{"formula": "Cd8S6TeSe", "sg": "Pm", "xc": "TM", "remark": "doubtful: it includes the strain energy of another functional's geometry", "enthalpy of formation [eV/atom]": -0.54}
{"formula": "Fe2Ni5", "sg": "R-3m", "xc": "r2SCAN meta-GGA", "enthalpy of formation [eV/atom]": 0.00}
{"formula": "Co4Ni3Cu3", "sg": "P3m1", "xc": "r2SCAN meta-GGA", "remark": "doubtful: it includes the strain energy of another functional's geometry", "enthalpy of formation [eV/atom]": 0.05}
{"formula": "Nb6Mo5Ge", "sg": "Immm", "xc": "DFT (PBEsol)", "enthalpy of formation [eV/atom]": -0.15}
{"formula": "Zr8Cu", "sg": "I4/mmm", "xc": "DFT-LDA", "remark": "doubtful: it includes the strain energy of another functional's geometry", "enthalpy of formation [eV/atom]": 0.06}
{"formula": "Ba2BiSbO6", "sg": "C2/m", "xc": "HSE06 hybrid DFT", "enthalpy of formation [eV/atom]": -2.04}
{"formula": "CaCu2Al", "sg": "R3m", "xc": "SevenNet-0 (machine-learned potential)", "enthalpy of formation [eV/atom]": -0.21}
{"formula": "Ga3Al2As2Sb3", "sg": "I-4m2", "xc": "r2SCAN meta-GGA", "enthalpy of formation [eV/atom]": -0.32}
{"formula": "La3AuGa2", "sg": "P4/mmm", "xc": "DFT (PBEsol)", "enthalpy of formation [eV/atom]": -0.61}
{"formula": "Cr4CuTe8", "sg": "F-43m", "xc": "AM05", "remark": "doubtful: it includes the strain energy of another functional's geometry", "enthalpy of formation [eV/atom]": -0.10}
{"formula": "Sr8TeSe5", "sg": "C2/m", "xc": "HSE06 hybrid DFT", "remark": "doubtful: it includes the strain energy of another functional's geometry", "enthalpy of formation [eV/atom]": -1.84}
{"formula": "Sc4SiGe3", "sg": "Cm", "xc": "r2SCAN meta-GGA", "enthalpy of formation [eV/atom]": -0.89}
{"formula": "L12-ordered AgCu3", "xc": "HSE06 hybrid DFT", "remark": "doubtful: it includes the strain energy of another functional's geometry", "enthalpy of formation [eV/atom]": 0.07}
{"formula": "Ta3Fe3Co5Sn", "sg": "Cm", "xc": "r2SCAN meta-GGA", "remark": "doubtful: it includes the strain energy of another functional's geometry", "enthalpy of formation [eV/atom]": -0.03}
{"formula": "LaScAgGa", "sg": "F-43m", "xc": "PET-MAD-S 1.6 (machine-learned potential)", "enthalpy of formation [eV/atom]": -0.42}
{"formula": "In7GaTe4Se4", "sg": "Pm", "xc": "PET-MAD-S 1.6+D3(BJ) (machine-learned potential)", "enthalpy of formation [eV/atom]": -0.54}
{"formula": "HoOH", "sg": "F-43m", "xc": "MACE-MPA-0 (machine-learned potential)", "enthalpy of formation [eV/atom]": -2.44}
{"formula": "niobium pentoxide (Nb2O5)", "sg": "C2/m", "xc": "WC", "remark": "doubtful: it includes the strain energy of another functional's geometry", "enthalpy of formation [eV/atom]": -2.65, "experiment": "Nb2O5 (phase not stated): formation enthalpy = -463.2 kcal/mol, or -2.869 eV/atom (298 K)"}
{"formula": "NaGeBiTe3", "sg": "P3m1", "xc": "MACE-MPA-0 (machine-learned potential)", "enthalpy of formation [eV/atom]": -0.41}
{"formula": "melilite-type Ba2MgGe2O7", "xc": "MACE-MPA-0 (machine-learned potential)", "enthalpy of formation [eV/atom]": -2.54}
{"formula": "CaPb2SnS4", "sg": "P2/m", "xc": "r2SCAN meta-GGA", "enthalpy of formation [eV/atom]": -1.04}
{"formula": "CsPb2Cl5", "sg": "Immm", "xc": "DFT (PBEsol)", "enthalpy of formation [eV/atom]": -1.43}
{"formula": "Mg4Rh8Al3Si", "sg": "Pm-3m", "xc": "r2SCAN meta-GGA", "enthalpy of formation [eV/atom]": -0.89}
{"formula": "Y2CrFe3Co2C2", "sg": "Fmmm", "xc": "r2SCAN meta-GGA", "remark": "doubtful: the cell isn't fully relaxed", "enthalpy of formation [eV/atom]": 0.11}